First-principles data

According to HSE06 hybrid DFT, the (100) surface of HfWTi2O8 (Cmmm) (9.9 Å film) (remark: doubtful: the cells may differ in a second way, such as a distortion that only some of them made, so their differences needn't come from the stated change) has a work function Φ of 4.53 eV.
According to DFT-LDA, GeSbTe₃ (R3m) has a volume per atom of 28.2 A^3/atom.
At the PET-OMAD-S (machine-learned potential) level, Ti₅Mo₃ (P4/mmm) shows a bulk modulus B_0 of 133 GPa.
According to WC, LaFeCuAl5 (C2) has a density of electronic states g(E) within roughly 0.4 eV on either side of the Fermi level of 0.530 states/eV per atom.
At the r2SCAN meta-GGA level, the Mg₂HgSe₃(0 1 0) surface (Cc) (19.1 Å slab) shows a surface energy γ of 0.37 J m⁻².
At the optB88-vdW level, an I-for-Br substitution (IBr) (site 1 of 2) in Ag₂SnGeBr₆ (R3) (1 of 18 replaced) (remark: doubtful: it includes the strain energy of another functional's geometry) shows a substitutional energy of 0.27 eV.
According to PET-OMAD-S (machine-learned potential), an In-for-Mg substitution (InMg) in Mg₂YPd₅ (I4/mmm) (1 of 8 replaced) has a substitutional energy of 0.08 eV.
According to DFT (PBEsol), GaAl₃P₃As (P3m1) has a volume per atom of 21.0 A^3/atom.
According to HSE06 hybrid DFT, the AuCu₂Zn(1 1 0) surface (Pmmm) (17.4 Å slab) has a calculated VBM–CBM gap of 0.00 eV.
According to optB86b-vdW+SOC, the U₂AsN₂(112̄0) surface (P3̄m1) (3.8 Å slab) (remark: doubtful: the cells may be in different spin or electronic states, so their differences needn't come from the stated change) has a total magnetic moment per atom of 0.47 μ_B/atom.
According to r2SCAN meta-GGA, Ca2MgPt7P3 (I-4m2) has a density of electronic states g(E) within roughly 0.4 eV on either side of the Fermi level of 0.309 states/eV per atom.
At the WC level, silver tetracyanoborate (P4̄3m) shows a calculated largest eigenvalue gap in the neighborhood of the Fermi level of 4.267 eV and a calculated occupied-unoccupied gap of 4.267 eV.